r2SCAN run on Mg2CdZnS4 [I-42m, #121] finished: root-mean-square displacement of Mg along one axis at 0 K = 0.059 angstrom, root-mean-square displacement of Cd along one axis at 0 K = 0.045 angstrom, root-mean-square displacement of Zn along one axis at 0 K = 0.049 angstrom, root-mean-square displacement of S along one axis at 0 K = 0.053 angstrom
r2SCAN run on Y4Al2O9 [P21/c] finished: root-mean-square displacement of Y along one axis at 0 K = 0.035 angstrom, root-mean-square displacement of Al along one axis at 0 K = 0.042 angstrom, root-mean-square displacement of O along one axis at 0 K = 0.056 angstrom
r2SCAN run on NaYSiS4 [P21, #4] finished: root-mean-square displacement of Na along one axis at 0 K = 0.089 angstrom, root-mean-square displacement of Y along one axis at 0 K = 0.043 angstrom, root-mean-square displacement of Si along one axis at 0 K = 0.050 angstrom, root-mean-square displacement of S along one axis at 0 K = 0.056 angstrom
r2SCAN run on MgZn3(CO3)4 [R-3, #148] finished: root-mean-square displacement of Mg along one axis at 0 K = 0.051 angstrom, root-mean-square displacement of Zn along one axis at 0 K = 0.042 angstrom, root-mean-square displacement of C along one axis at 0 K = 0.049 angstrom, root-mean-square displacement of O along one axis at 0 K = 0.056 angstrom
r2SCAN run on MnHC2O3 [P21/c] finished: root-mean-square displacement of Mn along one axis at 0 K = 0.049 angstrom, root-mean-square displacement of H along one axis at 0 K = 0.136 angstrom, root-mean-square displacement of C along one axis at 0 K = 0.056 angstrom, root-mean-square displacement of O along one axis at 0 K = 0.066 angstrom
r2SCAN+U run on ZnNiSnO4 [Imma, #74] finished: root-mean-square displacement of Zn along one axis at 0 K = 0.041 angstrom, root-mean-square displacement of Ni along one axis at 0 K = 0.038 angstrom, root-mean-square displacement of Sn along one axis at 0 K = 0.030 angstrom, root-mean-square displacement of O along one axis at 0 K = 0.051 angstrom
r2SCAN+U run on Co2AlO4 [Imma] finished: root-mean-square displacement of Co along one axis at 0 K = 0.035 angstrom, root-mean-square displacement of Al along one axis at 0 K = 0.042 angstrom, root-mean-square displacement of O along one axis at 0 K = 0.048 angstrom
r2SCAN+rVV10 run on Sr3CaS4 [Cmmm, #65] finished: root-mean-square displacement of Sr along one axis at 0 K = 0.041 angstrom, root-mean-square displacement of Ca along one axis at 0 K = 0.052 angstrom, root-mean-square displacement of S along one axis at 0 K = 0.053 angstrom
r2SCAN run on MgSiO3 post-perovskite [Cmcm] finished: root-mean-square displacement of Mg along one axis at 0 K = 0.053 angstrom, root-mean-square displacement of Si along one axis at 0 K = 0.038 angstrom, root-mean-square displacement of O along one axis at 0 K = 0.047 angstrom
r2SCAN+U run on Ca3CoScO6 [R-3c, #167] finished: root-mean-square displacement of Ca along one axis at 0 K = 0.045 angstrom, root-mean-square displacement of Co along one axis at 0 K = 0.033 angstrom, root-mean-square displacement of Sc along one axis at 0 K = 0.038 angstrom, root-mean-square displacement of O along one axis at 0 K = 0.054 angstrom
r2SCAN run on ZrNbP [Pnma, #62] finished: root-mean-square displacement of Zr along one axis at 0 K = 0.034 angstrom, root-mean-square displacement of Nb along one axis at 0 K = 0.031 angstrom, root-mean-square displacement of P along one axis at 0 K = 0.044 angstrom
r2SCAN run on SrMgP3O2N5 [P21/c, #14] finished: root-mean-square displacement of Sr along one axis at 0 K = 0.043 angstrom, root-mean-square displacement of Mg along one axis at 0 K = 0.051 angstrom, root-mean-square displacement of P along one axis at 0 K = 0.038 angstrom, root-mean-square displacement of O along one axis at 0 K = 0.055 angstrom, root-mean-square displacement of N along one axis at 0 K = 0.053 angstrom